Calculated properties

La6PtZn5 (Cmmm, orthorhombic) / r2SCAN meta-GGA / unit cell dimension a: 5.282 Å / lattice constant b: 15.87 Å / c: 7.462 Å / crystal density: 7.195 g/cc / mean distance to the closest neighbouring atom: 3.169 Å / shortest nearest-neighbor distance: 3.142 Å
In4GaAsSb4 (I-4m2, tetragonal) / r2SCAN meta-GGA / unit cell dimension a: 4.518 Å / c: 31.91 Å / crystal density: 5.564 g/cc / mean distance to the closest neighbouring atom: 2.741 Å / shortest nearest-neighbor distance: 2.691 Å